Simulation summary

With PBEsol, we obtain for the Ir₂ZnAl(110) surface (#225) (8.5 Å film) a surface energy per unit area of 2.37 J/m^2. With r2SCAN, we obtain for the Ir₂Co₃Ag(11-20) surface (#156) (4.0 Å film) a surface energy per unit area of 2.25 J/m^2. Calculations on the Hf₅Ru₄Co(110) surface (#123) (9.1 Å film) with PBEsol yield a surface energy per unit area of 2.37 J/m^2. With r2SCAN+D3(BJ)-ATM, we obtain for the Ag₈In(100) surface (#139) (17.3 Å film) a surface energy per unit area of 1.22 J/m^2. With LDA, we obtain for the Sc₂Te₃(001) surface (#70) (18.2 Å film) (remark: doubtful: it includes the strain energy of another functional's geometry) a surface energy per unit area of 0.46 J/m^2. Calculations on the PtAuAgZn(110) surface (#99) (8.1 Å film) with OFR2 (remark: doubtful: it includes the strain energy of another functional's geometry) yield a surface energy per unit area of 1.37 J/m^2. With LDA, we obtain for the Sr₂HfSnO₆(100) surface (#87) (5.7 Å film) (remark: doubtful: it includes the strain energy of another functional's geometry) a surface energy per unit area of 1.36 J/m^2. Calculations on the RuIrCuAl(110) surface (#99) (10.1 Å film) with HISS+SOC (remark: doubtful: it includes the strain energy of another functional's geometry) yield a surface energy per unit area of 2.34 J/m^2. Calculations on the L12 TaRh₃(111) surface (8.9 Å film) with optPBE-vdW (remark: doubtful: it includes the strain energy of another functional's geometry) yield a surface energy per unit area of 2.51 J/m^2. Calculations on the Hf₂PdCu₂(100) surface (#127) (6.8 Å film) with HSE06 (remark: doubtful: it includes the strain energy of another functional's geometry) yield a surface energy per unit area of 1.83 J/m^2. With PBEsol, we obtain for the Ti₅Ru₆As(001) surface (#71) (12.9 Å film) a surface energy per unit area of 2.93 J/m^2. Calculations on the Ga₃NP₂(100) surface (#119) (5.5 Å film) with PBEsol yield a surface energy per unit area of 0.98 J/m^2.